{"formula": "Cs2Tl2IrO4", "sg": "C2/m", "xc": "r2SCAN+rVV10 shifted to the HSE06 gap", "refractive index at 589 nm in a direction 10° from the a axis": 2.33, "refractive index n along [010] at λ = 589 nm": 2.76, "principal refractive index at 589 nm (axis nearly normal to the ab plane)": 3.28}
{"formula": "Ba2LaRh4Sb3", "sg": "P-4m2", "xc": "DFT (r2SCAN)", "free-carrier plasma frequency [eV]": 2.55, "root-mean-square Fermi velocity [×10⁵ m/s]": 3.41, "resistivity–mean free path product (ρλ) [×10⁻¹⁶ Ω m²]": 28.8, "smallest intraband plasma frequency [eV]": 1.64, "Drude plasma energy (maximum over directions) [eV]": 2.90, "product of bulk resistivity and mean free path (ρ_0λ) along the optimal axis [×10⁻¹⁶ Ω m²]": 22.4}